| compound | symmetry | system | method | remark | result | experiment |
|---|---|---|---|---|---|---|
| In$_3$GaN$_2$As$_2$ | Amm2, No. 38 | - | r2SCAN | - | a 3.781 Å; unit-cell edge length b 7.780 Å; unit cell dimension c 10.91 Å; mass density 6.125 g cm⁻³; average nearest-neighbour interatomic distance 2.242 Å | - |
| hexagonal close-packed aluminum | - | - | PBEsol | - | ρλ perpendicular to the c-axis 4.941 10⁻¹⁶ Ω m²; (ρλ)_c 4.437 10⁻¹⁶ Ω m²; energy relative to fcc 36.05 meV atom⁻¹ | - |
| ceria (CeO2) | Fm-3m | -0.75% uniaxial strain along [001] | r2SCAN | - | mass density 7.150 g cm⁻³; average nearest-neighbour interatomic distance 2.350 Å; d$_{min}$(Ce–first shell) 2.350 Å; longest Ce–X distance (X = first-shell neighbor) 2.350 Å; ⟨ε$_⊥$⟩ 0.172 % | unstrained CeO2 (fluorite, Fm-3m): density = 7.13 g/cm³ |
| HgTe | P3221 | +1% biaxial strain in the (11-20) plane | DD-r2SCANH | - | theoretical energy band gap 1.50 eV | unstrained HgTe (zincblende, F-43m): band gap = 0.0 eV (298 K, zero-gap, direct) |
| SrAlGaS$_4$ (strontium aluminum gallium sulfide) | I222, No. 23 | - | PBEsol | - | ε(0) 9.8 | - |
| YGa3N4 | Pmm2 | - | BEEF-vdW | without LO-TO splitting | highest-frequency Γ mode without LO–TO splitting 653 1/cm | - |
| WRu$_4$Al$_3$ intermetallic | I4/mmm, No. 139 | - | r2SCAN+rVV10 | - | theoretical energy band gap 0.00 eV | - |
| SrAu$_2$ intermetallic | Fd-3m, No. 227 | with the lattice vectors of SrPd$_2$ | PBEsol | - | density of states within about 0.2 eV of the Fermi energy 0.537 states/eV per atom; direction-averaged Drude plasma frequency 4.372 eV; (ρλ)_avg over directions 15.24 10⁻¹⁶ Ω m² | - |